Formula	Space group	Method	Result
CuNiSc	I4mm, #107	PET-OMat-S (machine-learned potential)	modulus of rigidity (Hill average) 36.47 GPa; isotropic Young's modulus in the Voigt–Reuss–Hill (VRH) scheme 98.62 GPa; elastic tensor component C<sub>11</sub> 129.5 GPa; elastic tensor component C<sub>12</sub> 107.0 GPa; elastic tensor component C<sub>13</sub> 90.47 GPa; elastic tensor component C<sub>33</sub> 167.4 GPa
GaAuTe<sub>2</sub>	I-42d, #122	PET-OMat-S+D3(BJ) (machine-learned potential)	modulus of rigidity (Hill average) 19.26 GPa; isotropic Young's modulus in the Voigt–Reuss–Hill (VRH) scheme 51.51 GPa; elastic tensor component C<sub>11</sub> 70.09 GPa; elastic tensor component C<sub>12</sub> 45.66 GPa; elastic tensor component C<sub>13</sub> 44.39 GPa; elastic tensor component C<sub>33</sub> 65.28 GPa
In6Ga2PtO8	Fm-3m	DFT-HSE06	modulus of rigidity (Hill average) 61.36 GPa; isotropic Young's modulus in the Voigt–Reuss–Hill (VRH) scheme 161.3 GPa; elastic tensor component C<sub>11</sub> 267.1 GPa; elastic tensor component C<sub>12</sub> 83.28 GPa; elastic tensor component C<sub>44</sub> 46.57 GPa; Poisson's ratio (Voigt–Reuss–Hill average) 0.314
GaHg<sub>2</sub>AgSe<sub>2</sub>S<sub>2</sub>	Fmm2, #42	PET-OMat-S (machine-learned potential)	modulus of rigidity (Hill average) 16.57 GPa; isotropic Young's modulus in the Voigt–Reuss–Hill (VRH) scheme 44.67 GPa; highest Gamma-point phonon wavenumber of the calculated cell 294.1 cm⁻¹; alloy formation enthalpy from the I-42m parent compounds AgHg<sub>2</sub>GaSe<sub>4</sub> and AgHg<sub>2</sub>GaS<sub>4</sub> 5.270 meV per atom; Poisson's ratio (Voigt–Reuss–Hill average) 0.347; v<sub>L</sub> (polycrystal) 3.351 km s⁻¹